HI adsorbed on Rh(111) precovered with 9.9 CO per nm², 1.01 nm² cell
functional: rev-vdW-DF2
remark: the layer rearranges into a higher form than its reference, and a lower one may exist
smallest bond length between I of the adsorbate and Rh of the surface: 2.71 Å
intra-adsorbate I–H bond length: 1.66 Å